First-principles data

1. Ru (P63/mmc, hexagonal), substitutional-interstitial Mo-C pair (Mo on the Ru site), separated by 2.06 Å, 4 host atoms adjacent to both, 5 Ru around C, 96-site supercell: r2SCAN shortest C-Ru interatomic distance 1.97 Å
2. reaction Al(CH3CH(CH2)CH3)2(hfac)* → Al(CH3CH(CH2)CH3)2* + hfac* on Al/Cu-terminated θ-CuAl2(101), hfac: hexafluoroacetylacetonate: RPBE//rev-vdW-DF2 (remark: this method puts whole depositions too far uphill; the surface itself rearranges) reaction energy with each species adsorbed separately 0.58 eV
3. the reaction AlBrCl* → AlBr* + Cl* on Al-terminated D023-ZrAl3(110): RPBE//rev-vdW-DF2 (remark: this method puts whole depositions too far uphill) reaction energy with each species adsorbed separately 0.03 eV
4. Ir atom dissolved interstitially in amorphous La2Hf2O7, -1 charge state, Fermi level at the middle of the gap, averaged over supercells using the most stable site in each: r2SCAN (remark: not checked against measurements; a learned potential made the glass) insertion energy relative to bulk Ir 3.23 eV, solution energy (atomic Ir reference) -3.87 eV
5. ZrHfO4 (Pc, monoclinic), Y-on-Zr substitution (Y_Zr), total spin moment of 1 μB in the 0 charge state and 0 μB in the -1 charge state: r2SCAN (remark: the same atoms are lower as another defect; the host also self-traps holes; from an extrapolated curve; such barriers missed their lab check, and real ones can be far lower) Eb,p (classical, CC diagram, q = -1 before capture) 0.17 eV, Marcus barrier for hole capture in charge state -1 0.18 eV
6. bare, unpassivated NiSi(010) (space group No. 62, Pnma setting, b shortest), surface Ni atom (bonded to 4 Si, and to Cl of the adsorbate; 0.2 Å above the adsorbate-free surface's top heavy atom) beside intact adsorbed SiMe2Cl2, adsorbed at an areal density of 0.89/nm²: RPBE ΔSCF on r²SCAN+rVV10 geometries (remark: its lab check passed, but had no case like this; the thin slab distorts; the surface is metastable, as it has a lower form; at best metastable, as a reacted form is lower) Ni 2p3/2 CLS relative to the substrate component -0.85 eV
7. bare rutile SnO2(110), ordered monolayer of the alcohol C8H18O (R-OH → RO* + H*, R = octyl, H* on a surface anion), molecular coverage 3.11 nm⁻², 2 per periodic cell: optB88-vdW on rev-vdW-DF2 geometries (remark: not checked against measurements; sensitive to the slab's thickness) energy change per molecule on reaction of the gas with the uncoated surface (negative if energy is released) -2.59 eV
8. P42/nmc tetragonal Hf0.5Zr0.5O2:(Sc,H), Sc on 3.12% of cation sites, H on 1.56% of anion sites, zero pressure, one Zr16Hf15ScO63H SQS: PBEsol (remark: the same calculation in r2SCAN+rVV10 missed its lab check) energy difference from the polar Pca2_1 phase, E − E(Pca2_1) 48.0 meV per formula unit
9. amorphous In-Ga-Zn oxide (In:Ga:Zn = 3:2:1), Ga atom (bonded to 4 O at 1.83 to 1.90 Å), defect-free, quenched sample 4: r²SCAN with semicore states (remark: such values missed their lab check; a learned potential made the glass) gallium-71 quadrupolar coupling C_Q 17.3 MHz
10. clean (110) InP, reaction H2O(g) → OH* + H* (dissociative adsorption; OH goes to the In atom and H to the P atom) at two bonded surface atoms (bare In and bare P), cell area 1.47 nm²: transition-state theory on RPBE//r²SCAN+rVV10 (remark: r2SCAN+rVV10 missed its lab check on barriers) lg(r/s⁻¹) per vacant site for reaction from the gas phase at 400 °C and 1 Torr -4.1, lg(r/s⁻¹) per vacant site for reaction from the gas phase at 550 °C and 1 Torr -2.9, lg(r/s⁻¹) per vacant site for reaction from the gas phase at 700 °C and 1 Torr -2.0, log10 k for the surface reaction of the adsorbed reactant (k in s⁻¹, 400 °C) 3.0, log10 k for the surface reaction of the adsorbed reactant (k in s⁻¹, 550 °C) 4.8, log10 k for the surface reaction of the adsorbed reactant (k in s⁻¹, 700 °C) 6.0
11. bare W(100), one impact of a neutral 25 eV He atom, incident along the normal, on a line that passes 1.45 Å from W at the top and 1.70 Å from W at the top, slab at 0 K: PBEsol on r²SCAN geometries (remark: not checked against measurements; one trajectory, not a mean; too near zero to tell its sign) post-impact energy of the relaxed slab and all species leaving it, kinetic energy excluded, with respect to the original slab and the isolated projectile -0.11 eV
12. amorphous mixed oxide of indium, gallium and zinc in the atomic proportions 3:1:1, O atom (bonded to 2 In and 1 Ga; 3.60 Å from the defect) at interstitial H (charge -1; as H on metal; nearest metals In at 1.8 Å, In at 1.9 Å, In at 3.1 Å, In at 3.3 Å and Ga at 3.4 Å): r2SCAN (remark: such values missed their lab check; a learned potential made the glass; usually not the lowest form at this charge) ¹⁷O C_Q 4.16 MHz, EFG asymmetry parameter η 0.31